First-principles data

At the B3LYP-D4/C-PCM level, the third transition state for cleavage of the Si–N bond in the SiCN cluster model Si(CH₃)(NH₂)₂-NHSiH₃ by H₂PO₄⁻ in aqueous solution (3 further explicit waters, etchant at 1 mol/L, associative path; at this point: Si-N breaks) shows a Si-N distance (bond to the leaving group) of 2.631 Å and a magnitude of the imaginary frequency of 88 cm-1.

At the B3LYP-D4/C-PCM level, the second intermediate in the aqueous cleavage of the Si-N bond of SiF2-NH in the ring SiF2NH(SiH2NH)3 (a cluster model of silicon nitride) by OH⁻ (3 further explicit waters, etchant at 1 mol/L, associative path; at this point: adduct) shows a Si-N distance (bond to the leaving group) of 1.748 Å, a Si-O distance (new bond) of 1.683 Å and an angle between the new bond and the bond to the leaving group of 119 degrees.

According to B3LYP-D4/C-PCM, the second intermediate of the SiF₃–N(CH₃)₂ cluster (modelling SiCN) during hydrolytic cleavage of its Si–N bond in water (3 further explicit waters, in pure water, associative path; at this point: adduct) has a Si-N distance (bond to the leaving group) of 1.756 Å, a Si-O distance (new bond) of 1.703 Å and an angle between the new bond and the bond to the leaving group of 120 degrees.

According to ωB97X-D3(BJ), the transition state of the gas-phase ligand exchange Hf(N(CH3)2)4 + SiCl4 → Hf(N(CH3)2)3Cl + SiCl3N(CH3)2 (singlet path) has a Si-N distance (forming bond) of 1.85 Å and a Si-N Mayer bond order (forming bond) of 0.91.

According to B3LYP-D4/C-PCM, the second intermediate in the aqueous cleavage of the Si-N bond of Si(OH)₃-N(CH₃)SiH₃ (a cluster model of SiCN) by water (helped by H₃PO₄) (3 further explicit waters, etchant at 1 mol/L, associative path; at this point: adduct) has a Si-N distance (bond to the leaving group) of 2.009 Å.

At the B3LYP-D4/C-PCM level, the first transition state in the aqueous cleavage of the Si-N bond of SiF3-N(SiH3)2 (a cluster model of silicon nitride) by H3PO4 (4 further explicit waters, etchant at 1 mol/L, associative path; at this point: Si-O forms) shows a Si-N distance (bond to the leaving group) of 1.687 Å, a magnitude of the imaginary frequency of 82 cm-1, a Si-O distance (forming bond) of 2.434 Å and an angle between the forming bond and the bond to the leaving group of 82 degrees.

At the B3LYP-D4/C-PCM level, the second transition state in the aqueous cleavage of the Si-N bond of SiF2-NH in the ring SiF2NH(SiH2NH) (a cluster model of silicon nitride) by water (helped by H3PO4) (3 further explicit waters, etchant at 1 mol/L, associative path; at this point: 3 H transfers) shows a Si-N distance (bond to the leaving group) of 1.771 Å and a magnitude of the imaginary frequency of 615 cm-1.

According to B3LYP-D4/C-PCM, the Si(NH₂)₃-NH₂ cluster (model of Si3N4) at the intermediate of aqueous Si-N bond cleavage by HF (4 further explicit waters, etchant at 1 mol/L, associative path; at this point: adduct) has a Si-N distance (bond to the leaving group) of 2.011 Å, a Si-F distance (new bond) of 1.717 Å and an angle between the new bond and the bond to the leaving group of 179 degrees.

At the B3LYP-D4/C-PCM level, the second transition state in the aqueous cleavage of the Si-N bond of Si(OSiH3)2(NH2)-NHSiH3 (a cluster model of silicon oxynitride) by HF with HCl (3 further explicit waters, etchant at 1 mol/L, its parts already together, associative path; at this point: H transfer) shows a Si-N distance (bond to the leaving group) of 1.786 Å and a magnitude of the imaginary frequency of 874 cm-1.

At the ωB97X-D3(BJ) level, the transition state of the gas-phase reaction Ti(N(CH3)2)4 + Si(NH2)4 → Ti(N(CH3)2)3(NH2) + Si(NH2)3(N(CH3)2) (singlet path, step 2 of 2; second reactant: a molecular model of an amino group; surface modeled: silicon nitride) shows a Si-N distance (bond that the reaction forms) of 1.80 Å and a Si-N Mayer bond order (bond that the reaction forms) of 0.84.

At the ωB97X-D3(BJ) level, the homogeneous gas-phase protolytic reaction between SiBr₂(NH₂)₂ and NH₃ producing SiBr(NH₂)₃ and HBr shows a Si-N distance (new bond in the first product) of 1.70 Å, a Si-N Mayer bond order (new bond in the first product) of 1.28, a Hirshfeld charge on the Si in the first product of 0.43 e, a H-Br distance (new bond in the second product) of 1.42 Å and a H-Br Mayer bond order (new bond in the second product) of 0.99.

According to B3LYP-D4/C-PCM, the second transition state in the aqueous cleavage of the Si-N bond of Si(OH)3-N(SiH3)2 (a cluster model of silicon nitride) by acetic acid (3 further explicit waters, etchant at 1 mol/L, associative path; at this point: Si-N breaks) has a Si-N distance (bond to the leaving group) of 2.435 Å and a magnitude of the imaginary frequency of 188 cm-1.

According to B3LYP-D4/C-PCM, the 2nd intermediate of HF₂⁻ with NH₄⁺ cleaving the Si–N bond of Si(CH₃)(NH₂)₂–NHSiH₃ (cluster model, SiCN) in aqueous solution (3 further explicit waters, etchant at 1 mol/L, its parts already together, associative path; at this point: adduct) has a Si-N distance (bond to the leaving group) of 1.726 Å, a Si-F distance (new bond) of 1.730 Å and an angle between the new bond and the bond to the leaving group of 90 degrees.

At the B3LYP-D4/C-PCM level, the sixth intermediate in the aqueous cleavage of the Si-N bond of Si(NHSiH3)(NH2)2-NH2 (a cluster model of silicon nitride) by HF with HCl (3 further explicit waters, etchant at 1 mol/L, its parts already together, associative path; at this point: adduct) shows a Si-N distance (bond to the leaving group) of 1.995 Å.

According to B3LYP-D4/C-PCM, the fourth transition state in the aqueous cleavage of the Si-N bond of SiF3-N(SiH3)2 (a cluster model of silicon nitride) by water (helped by acetic acid) (3 further explicit waters, etchant at 1 mol/L, associative path; at this point: Si-N breaks) has a Si-N distance (bond to the leaving group) of 2.365 Å and a magnitude of the imaginary frequency of 163 cm-1.

According to B3LYP-D4/C-PCM, the reaction intermediate of HF attack, with H₃O⁺, on the Si-N bond of the SiCN model cluster Si(OH)₃-NHSi(CH₃)₃ in water (3 further explicit waters, etchant at 1 mol/L, its parts already together, associative path; at this point: adduct) has a Si-N distance (bond to the leaving group) of 1.945 Å, a Si-F distance (new bond) of 1.713 Å and an angle between the new bond and the bond to the leaving group of 179 degrees.